Compound, Space group, Case, Functional, Remark, Result
NH₂-terminated α-cristobalite SiO₂(101) (4.9 NH₂/nm²), -, "Hf atom (in Cl3Hf; bonded to 3 Cl, and to 3 N of the surface) of the adsorbed product of the step N-H* + HfCl4 → N-HfCl3* + HCl, coverage 0.61 per nm²", r2SCAN ΔSCF on r2SCAN+rVV10 geometries, "not checked against measurements; one of several forms of this termination; the surface is metastable, as it has a lower form; the product may have lower forms; less sure for a transition metal in a compound", "Hf 4f7/2 BE shift from Hf with 4 bonded Cl neighbors in HfCl₄ vapor -3.20 eV; Hf 4f7/2 XPS shift due to initial-state effects, relative to Hf with 4 bonded Cl neighbors in HfCl₄ vapor -2.31 eV; final-state relaxation contribution to the Hf 4f7/2 chemical shift from hafnium bonded to 4 chlorine atoms in the free HfCl₄ molecule -0.89 eV"
4H-SiC, -, "substitutional tantalum impurity at the silicon site, on the quasi-cubic site of Si, net spin 0 μB at charge +1 and 1 μB at charge 0", r2SCAN, such values missed their lab check, full width at half maximum of the emission band at 0 K for hole capture at charge 0 0.32 eV
fragmentation of gaseous SiH₃(OCH₂CF₃) into SiH₃ and OCH₂CF₃⁻ upon electron capture, -, -, r2SCAN-D4//ωB97X-D3(BJ), not checked against measurements, thermochemical threshold Eth(0 K) 2.04 eV
aqueous cleavage of the Si-H bond of Si(OSiH3)3-H (a cluster model of silicon's native oxide) by OH⁻ with N(CH3)4⁺, -, "3 further explicit waters, etchant at 1 mol/L, its parts already together, associative path", ωB97M-V/C-PCM//B3LYP-D4, this method missed its lab check, "Gibbs free energy of association of the separated reactants into the reactant complex at 25 °C 37.6 kJ mol⁻¹; ΔG‡(TS1) vs. separated reactants (Si–O formation, 25 °C) 38.9 kJ mol⁻¹; relative Gibbs energy of intermediate 1 (adduct, 25 °C, separated reactants = 0) -14.6 kJ mol⁻¹; Gibbs free energy change ΔG on going from the separated reactants to the second TS (Si–H scission) at 25 °C 43.3 kJ mol⁻¹; Gibbs free energy of the second intermediate (bond cleaved, new group on the central atom) relative to the separated reactants at 25 °C 8.1 kJ mol⁻¹; ΔG(separated reactants → H-transfer TS3) at 25 °C 23.4 kJ mol⁻¹"
baddeleyite-type HfO₂, -, "chromium diffusing interstitially, path: the lowest for long-range travel along one line, charge +3", PBEsol, a rival form or path lies close; the supercell may bias an open shell's anisotropy; not checked against measurements, "lowest principal value of the elastic dipole difference, saddle point minus orientation-averaged ground state (positive = expansive) 1.6 eV; ΔP2 (ΔP1 ≤ ΔP2 ≤ ΔP3), principal values of the saddle-point elastic dipole minus the orientation-averaged ground-state dipole, positive = expansive 14.0 eV; maximum eigenvalue of the elastic dipole difference P_saddle − ⟨Pgs⟩, with ⟨ ⟩ the average over orientations (positive = expansive) 22.6 eV"
gaseous Rh(acac)(C2H4)⁻, -, "doublet, anion of: (acetylacetonato)(ethylene)rhodium", ωB97X-D3(BJ), -, ZPE correction 4.464 eV
cubic BAs, #216, "substitutional iron impurity at the boron site, in the growth that favours it most, with chemical potentials relative to the elements of -0.39 eV for Fe and -0.24 eV for B", r2SCAN with HSE06 band edges, not checked against measurements, "defect formation energy ΔHD,q (q = +1, EF = EV) 2.37 eV; defect formation energy ΔHD,q (q = 0, EF = EV) 2.88 eV; defect formation energy ΔHD,q (q = -1, EF = EV) 3.98 eV; defect formation energy ΔHD,q (q = -2, EF = EV) 6.13 eV; defect formation energy with EF halfway between the VBM and CBM 2.88 eV"
gaseous SnH2(AsH3)⁻, -, "doublet, anion of: (arsine)dihydridotin", ωB97X-D3(BJ), -, ZPE correction 0.892 eV; lowest normal-mode frequency (harmonic) 55 cm-1; highest harmonic vibrational frequency 2280 cm-1